Crystal & Space group & System & Method & Remark & Result \\
\hline
zincblende SiGe & - & at a pressure of 1.5 GPa & r2SCAN & - & Voigt–Reuss–Hill shear modulus 65.36 GPa; modulus of elasticity (Hill average) 158.4 GPa; elastic tensor component C$_{11}$ 156.4 GPa; elastic tensor component C$_{12}$ 59.16 GPa; elastic tensor component C$_{44}$ 79.69 GPa \\
Zr$_4$GeC$_2$S & P$\bar{6}$m2 & - & PET-OMat-S (machine-learned potential) & - & Voigt–Reuss–Hill shear modulus 92.27 GPa; modulus of elasticity (Hill average) 228.5 GPa; elastic tensor component C$_{11}$ 259.0 GPa; elastic tensor component C$_{12}$ 85.47 GPa; elastic tensor component C$_{13}$ 95.41 GPa; elastic tensor component C$_{33}$ 239.9 GPa \\
BaTiP2O8 & P-3m1 & - & PBEsol & - & Voigt–Reuss–Hill shear modulus 41.36 GPa; modulus of elasticity (Hill average) 105.4 GPa; elastic tensor component C$_{11}$ 182.0 GPa; elastic tensor component C$_{12}$ 105.0 GPa; elastic tensor component C$_{13}$ 32.29 GPa \\
LaIrC$_2$ & Cmcm & - & PET-OMat-S (machine-learned potential) & - & Voigt–Reuss–Hill shear modulus 74.64 GPa; modulus of elasticity (Hill average) 193.4 GPa; Poisson's ratio (Hill) 0.295; longitudinal wave velocity of the polycrystalline aggregate 5.051 km s⁻¹; shear sound speed (polycrystalline) 2.722 km s⁻¹; Debye temperature from elastic constants 369.8 K \\
In2SbBi & I-42d & - & r2SCAN & - & Voigt–Reuss–Hill shear modulus 19.58 GPa; modulus of elasticity (Hill average) 50.42 GPa; elastic tensor component C$_{11}$ 56.83 GPa; elastic tensor component C$_{12}$ 30.82 GPa; elastic tensor component C$_{13}$ 30.96 GPa; elastic tensor component C$_{33}$ 56.67 GPa \\
BaTiN2 & P4/nmm & - & WC & - & Voigt–Reuss–Hill shear modulus 50.32 GPa; modulus of elasticity (Hill average) 131.8 GPa; elastic tensor component C$_{11}$ 198.8 GPa; elastic tensor component C$_{12}$ 143.1 GPa; elastic tensor component C$_{13}$ 65.20 GPa \\
In$_5$NP$_4$ & R3m & - & SevenNet-0 (machine-learned potential) & - & Voigt–Reuss–Hill shear modulus 24.95 GPa; modulus of elasticity (Hill average) 65.98 GPa; elastic tensor component C$_{11}$ 99.85 GPa; elastic tensor component C$_{12}$ 48.60 GPa; elastic tensor component C$_{13}$ 39.13 GPa; elastic tensor component C$_{33}$ 104.3 GPa \\
Na$_2$SiSO$_6$ & R3 & - & PBEsol & - & Voigt–Reuss–Hill shear modulus 70.15 GPa; modulus of elasticity (Hill average) 174.7 GPa; elastic tensor component C$_{11}$ 323.4 GPa; elastic tensor component C$_{12}$ 102.8 GPa; elastic tensor component C$_{13}$ 28.08 GPa \\
CdHg$_2$ZnS$_4$ & Cm & - & Stillinger-Weber (force field) & - & Voigt–Reuss–Hill shear modulus 26.56 GPa; modulus of elasticity (Hill average) 70.43 GPa; highest zone-center phonon frequency of the computed cell 423.0 cm-1; Poisson's ratio (Hill) 0.326; longitudinal wave velocity of the polycrystalline aggregate 4.067 km s⁻¹; shear sound speed (polycrystalline) 2.067 km s⁻¹ \\
LaCoNiP$_2$ & I$\bar{4}$m2 & - & PET-OMat-S (machine-learned potential) & - & Voigt–Reuss–Hill shear modulus 41.53 GPa; modulus of elasticity (Hill average) 110.6 GPa; elastic tensor component C$_{11}$ 210.5 GPa; elastic tensor component C$_{12}$ 58.31 GPa; elastic tensor component C$_{13}$ 90.85 GPa; elastic tensor component C$_{33}$ 113.3 GPa \\
full-Heusler ZrRu$_2$Sn & - & - & PET-OMAD-S (machine-learned potential) & - & Voigt–Reuss–Hill shear modulus 112.4 GPa; modulus of elasticity (Hill average) 283.2 GPa; elastic tensor component C$_{11}$ 348.6 GPa; elastic tensor component C$_{12}$ 121.0 GPa; elastic tensor component C$_{44}$ 111.4 GPa; Poisson's ratio (Hill) 0.260 \\
TiTaNi & Fmmm & - & SevenNet-l3i5 (machine-learned potential) & - & Voigt–Reuss–Hill shear modulus 39.83 GPa; modulus of elasticity (Hill average) 111.3 GPa; Poisson's ratio (Hill) 0.398; longitudinal wave velocity of the polycrystalline aggregate 4.728 km s⁻¹; shear sound speed (polycrystalline) 1.950 km s⁻¹; Debye temperature from elastic constants 265.3 K \\
Mg$_2$ZnIn & Cmmm & - & PET-OMat-S (machine-learned potential) & - & Voigt–Reuss–Hill shear modulus 16.47 GPa; modulus of elasticity (Hill average) 43.56 GPa; Poisson's ratio (Hill) 0.323; longitudinal wave velocity of the polycrystalline aggregate 3.727 km s⁻¹; shear sound speed (polycrystalline) 1.907 km s⁻¹; Debye temperature from elastic constants 230.6 K \\
In7P4As2Sb & R3m & - & PET-OMat-S (machine-learned potential) & - & Voigt–Reuss–Hill shear modulus 26.58 GPa; modulus of elasticity (Hill average) 67.76 GPa; elastic tensor component C$_{11}$ 88.90 GPa; elastic tensor component C$_{12}$ 31.83 GPa; elastic tensor component C$_{13}$ 27.45 GPa; elastic tensor component C$_{33}$ 99.45 GPa \\
Ni$_4$Al$_3$In$_5$ & P$\bar{4}$3m & - & MACE-MPA-0 (machine-learned potential) & - & Voigt–Reuss–Hill shear modulus 33.51 GPa; modulus of elasticity (Hill average) 88.20 GPa; highest zone-center phonon frequency of the computed cell 219.6 cm-1; ΔE$_{mix}$ vs. Fm$\bar{3}$m NiIn$_2$ and Fm$\bar{3}$m NiAl$_2$ 66.78 meV atom⁻¹; Poisson's ratio (Hill) 0.316; longitudinal wave velocity of the polycrystalline aggregate 4.311 km s⁻¹ \\
CsCdSb & P6$_3$/mmc & - & MACE-MPA-0+D3(BJ) (machine-learned potential) & - & Voigt–Reuss–Hill shear modulus 12.65 GPa; modulus of elasticity (Hill average) 31.60 GPa; elastic tensor component C$_{11}$ 54.73 GPa; elastic tensor component C$_{12}$ 25.68 GPa; elastic tensor component C$_{13}$ 7.34 GPa; elastic tensor component C$_{33}$ 23.68 GPa \\
PoCl & C2/m & - & LDA & doubtful: it relaxed to a cell whose proportions differ from the given one's by over 8% & Voigt–Reuss–Hill shear modulus 13.69 GPa; modulus of elasticity (Hill average) 34.82 GPa; Poisson's ratio (Hill) 0.272 \\
Ta$_2$InC & R3m & - & PET-OMAD-S (machine-learned potential) & - & Voigt–Reuss–Hill shear modulus 90.75 GPa; modulus of elasticity (Hill average) 231.8 GPa; elastic tensor component C$_{11}$ 288.7 GPa; elastic tensor component C$_{12}$ 99.70 GPa; elastic tensor component C$_{13}$ 123.4 GPa; elastic tensor component C$_{33}$ 289.5 GPa \\
LiGaSTe & Cc & - & PBEsol & - & Voigt–Reuss–Hill shear modulus 16.39 GPa; modulus of elasticity (Hill average) 42.79 GPa; Poisson's ratio (Hill) 0.306; longitudinal wave velocity of the polycrystalline aggregate 3.795 km s⁻¹; shear sound speed (polycrystalline) 2.008 km s⁻¹ \\
MgS & F-43m & - & PET-OMAD-S (machine-learned potential) & - & Voigt–Reuss–Hill shear modulus 17.76 GPa; modulus of elasticity (Hill average) 48.15 GPa; relative total energy (P42/mnm phase taken as zero) -22.20 meV atom⁻¹; Poisson's ratio (Hill) 0.356; longitudinal wave velocity of the polycrystalline aggregate 6.185 km s⁻¹; shear sound speed (polycrystalline) 2.925 km s⁻¹ \\
Ta3ZrW2 & P4/mmm & - & PET-OMat-S (machine-learned potential) & - & Voigt–Reuss–Hill shear modulus 48.06 GPa; modulus of elasticity (Hill average) 132.0 GPa; elastic tensor component C$_{11}$ 261.0 GPa; elastic tensor component C$_{12}$ 144.0 GPa; elastic tensor component C$_{13}$ 129.4 GPa; elastic tensor component C$_{33}$ 239.1 GPa \\
Cu3ScIn2O6 & C2/m & - & LDA & - & Voigt–Reuss–Hill shear modulus 38.80 GPa; modulus of elasticity (Hill average) 107.2 GPa; highest zone-center phonon frequency of the computed cell 693.5 cm-1; ΔE$_{mix}$ vs. R$\bar{3}$m CuInO$_2$ and R$\bar{3}$m CuScO$_2$ 25.36 meV atom⁻¹; Poisson's ratio (Hill) 0.382; longitudinal wave velocity of the polycrystalline aggregate 5.800 km s⁻¹ \\
Y$_3$Ru$_2$Cd & P4/mmm & - & PET-OMat-S (machine-learned potential) & - & Voigt–Reuss–Hill shear modulus 30.09 GPa; modulus of elasticity (Hill average) 79.47 GPa; elastic tensor component C$_{11}$ 153.8 GPa; elastic tensor component C$_{12}$ 55.18 GPa; elastic tensor component C$_{13}$ 44.68 GPa; elastic tensor component C$_{33}$ 92.05 GPa \\
Ba2AsCl & P4/mmm & - & PBEsol & - & Voigt–Reuss–Hill shear modulus 19.90 GPa; modulus of elasticity (Hill average) 49.99 GPa; elastic tensor component C$_{11}$ 55.33 GPa; elastic tensor component C$_{12}$ 29.43 GPa; elastic tensor component C$_{13}$ 9.36 GPa; elastic tensor component C$_{33}$ 104.1 GPa \\